According to r2SCAN meta-GGA, SrCsH₂F (P4/mmm) (ε_biax = +3% in the (001) plane) has a relative change in the (001) interplanar spacing of -0.749 %. At the r2SCAN meta-GGA level, ordered Mg₀.₂Hg₀.₈Se₀.₈Te₀.₂ (I4̄m2) (ε_biax = +2.4% in the (001) plane) shows a relative change in the (001) interplanar spacing of -3.775 %. According to r2SCAN meta-GGA, YRu2GeSi (I4mm) (+3% biaxial strain in the (001) plane) has a relative change in the (001) interplanar spacing of -2.366 %. According to r2SCAN meta-GGA, Ga₂ZnGeN₄ (I4̄2m) (ε_biax = +4.5% in the (001) plane) has a relative change in the (001) interplanar spacing of -5.307 %. According to r2SCAN meta-GGA, CuZr₂Hf (P4/mmm) (ε_biax = -0.8% in the (001) plane) has a relative change in the (001) interplanar spacing of 0.885 %. According to r2SCAN meta-GGA, MgZn2O3 (I4/mmm) (+1.5% biaxial strain in the (001) plane) has a relative change in the (001) interplanar spacing of -1.397 %. At the HSE06 hybrid DFT level, AlGe₂Sb (I4̄2d) (ε_biax = +0.8% in the (001) plane) shows a relative change in the (001) interplanar spacing of -0.656 %. At the r2SCAN meta-GGA level, ZnAgCaSi₂ (I4̄m2) (ε_biax = +1.5% in the (001) plane) shows a relative change in the (001) interplanar spacing of -0.898 %. At the HSE06 hybrid DFT level, Cu2InAlSe4 (I-4) (-0.75% biaxial strain in the (001) plane) shows a relative change in the (001) interplanar spacing of 0.905 %. At the r2SCAN meta-GGA level, Zr₂N₂O (I4/mmm) (ε_biax = +0.8% in the (001) plane) shows a relative change in the (001) interplanar spacing of -0.744 %. At the HSE06 hybrid DFT level, SrMg2Bi2 (I4/mmm) (+1% biaxial strain in the (001) plane) shows a relative change in the (001) interplanar spacing of -0.461 %. According to r2SCAN meta-GGA, Ga₂La₃ (I4/mmm) (ε_biax = +1.5% in the (001) plane) has a relative change in the (001) interplanar spacing of -2.309 %. According to r2SCAN meta-GGA, Sn₂Ru₂LaCa (P4mm) (ε_biax = +3% in the (001) plane) has a relative change in the (001) interplanar spacing of -1.759 %. According to r2SCAN meta-GGA, SnCaS₂ (P4/mmm) (ε_biax = +3% in the (001) plane) has a relative change in the (001) interplanar spacing of -0.871 %. According to r2SCAN meta-GGA, ordered Mg₀.₅Cd₀.₅Te (P4̄m2) (ε_biax = +1.5% in the (001) plane) has a relative change in the (001) interplanar spacing of -2.071 %. At the r2SCAN meta-GGA level, InRhHf₄ (P4/mmm) (ε_biax = -1.2% in the (001) plane) shows a relative change in the (001) interplanar spacing of 1.897 %.